Q: What does GGA-PBEsol give for SnSiGe5C in Pm?
A: The highest zone-centre vibration of the computed cell is 617.7 cm⁻¹ and the energy of mixing from SnSi6C and SnGe6C in the Pm structure is 11.66 meV/atom.

Q: What does vdW-DF give for NiPtAu8 in P4/m?
A: The highest zone-centre vibration of the computed cell is 153.7 cm⁻¹.

Q: What does rVV10 give for GaSiTe in C2/m?
A: The highest zone-centre vibration of the computed cell is 434.9 cm⁻¹.

Task: estimate the HSE06+D3(BJ) result for HfOI<sub>2</sub> in Cm.
Answer: highest zone-centre vibration of the computed cell 492.2 cm⁻¹

Task: estimate the HSE result for BeGeAs2 in I-42d.
Answer: highest zone-centre vibration of the computed cell 553.9 cm⁻¹

Q: What does PET-OMat-S (machine-learned potential) give for Zr<sub>2</sub>ZnN in C2/m?
A: The highest zone-centre vibration of the computed cell is 507.1 cm⁻¹.

Task: estimate the r2SCAN+D3(BJ) result for AsO<sub>2</sub> in P2<sub>1</sub>.
Answer: highest zone-centre vibration of the computed cell 848.2 cm⁻¹

Q: What does GGA-PBEsol give for tetragonal LaOF in P4/nmm?
A: The highest zone-centre vibration of the computed cell is 533.2 cm⁻¹.

Task: estimate the GGA-PBEsol result for CuSnSb in F-43m (remark: doubtful).
Answer: highest zone-centre vibration of the computed cell 140.9 cm⁻¹

Task: estimate the GGA-PBEsol result for ordered KCl<sub>0.2</sub>I<sub>0.8</sub> in Immm.
Answer: highest zone-centre vibration of the computed cell 143.4 cm⁻¹

Q: What does r2SCAN+D3(BJ) give for SiTe<sub>2</sub> in Ibam?
A: The highest zone-centre vibration of the computed cell is 413.4 cm⁻¹.

Task: estimate the GGA-PBEsol result for Ag<sub>2</sub>CdSnSe<sub>4</sub> in Pm.
Answer: highest zone-centre vibration of the computed cell 225.7 cm⁻¹